| Formula | Space group | System | Method | Remark | Result |
|---|---|---|---|---|---|
| monoclinic cesium praseodymium promethium sulfide Cs3Pr2PmS6 | C2/m | S vacancy, 4i position, fractional coordinates 0.23, 0, 0.69 | r2SCAN+rVV10 with HSE06 band edges | further charges may be stable; 4f levels left out | E(+/2+) - E_VBM 1.97 eV; E_CBM - E(+/2+) 1.04 eV |
| CaH2P2O7 | C2/c | O vacancy, site 8f at 0.09 0.24 0.6 | HSE | further charges may be stable | E(0/2+) - E_VBM 3.02 eV; E_CBM - E(0/2+) 4.68 eV |